First-principles data

underdense amorphous InGaZnO4 of density 4.75 g/cm³, O atom (neighbours In at 2.07 Å (which has 5 O), Zn at 2.13 Å (5 O), In at 2.22 Å (5 O), In at 2.27 Å (5 O)), defect-free, melt-quenched sample 1, broadened by 1 eV, energy scale aligned to the experimental peak of ZnO by r²SCAN with half a core hole (remark: such values missed their lab check; a learned potential made the glass) => onset energy of the oxygen K-edge NEXAFS spectrum at the 0.25 Mb level 531.12 eV, O K-edge XAS centroid (528–548 eV) 538.42 eV, energy of the 1st of 4 peaks in the oxygen K-edge X-ray absorption spectrum 533.1 eV, energy of the 2nd of 4 maxima in the oxygen K-edge X-ray absorption spectrum 538.0 eV, E_peak (O K-edge absorption, peak 3 of 4) 542.5 eV, energy of the 4th of 4 peaks in the oxygen K-edge X-ray absorption spectrum 545.4 eV